[DFT (r2SCAN)] Nb2BS MAX phase: r2SCAN resistivity of a square wire of width 8 nm at 300 K = 30.7 μΩ·cm
[hybrid DFT (HSE06)] BaRhIrP2 in P3121: calculated energy gap = 0.3 eV
[hybrid DFT (HSE06)] CuHgAlCl6 in C2: calculated energy gap = 2.9 eV
[DFT (r2SCAN)] Sn3SF4 in R3: magnetic moment = 0.0 Bohr magnetons per atom
[DFT (r2SCAN)] YThScGa6 in P-6m2: magnetic moment = 0.0 Bohr magnetons per atom
[hybrid DFT (HSE06)] KSr2Ta3O10 in Amm2: calculated energy gap = 3.6 eV
[DFT (r2SCAN)] LuSF in Pnma: calculated lowest direct bandgap = 3.14 eV
[r2SCAN+rVV10] GeSb in P-3m1: energy width of the hyperbolic regime = 0.00 eV, CIELAB chroma = 0.00, CIELAB L* = 96, redness (a*) = 0.00, b* = 0.00, minimum plasma frequency over polarization directions = 7.83 eV